DFT results

PBE predicts that lonsdaleite (carbon) in P63/mmc, No. 194 has a lowest optical phonon frequency at Γ (imaginary shown as negative) of 535.1 1/cm. EAM (force field) predicts that Fe2PdNi in P4/mmm, No. 123 (remark: doubtful: it relaxed to a cell whose proportions differ from the given one's by over 8%) has a lowest optical phonon frequency at Γ (imaginary shown as negative) of 60.47 1/cm.